Calculations on Li2LuO6Cl in R-3 (at 8 GPa) with r²SCAN yield a lowest optical phonon at the zone centre (negative if imaginary) of 152.9 cm⁻¹, a mean electronic relative permittivity of 3.854, a long-wavelength refractive index (mean over directions) of 1.963 and a birefringence (extraordinary less ordinary index) of 0.066.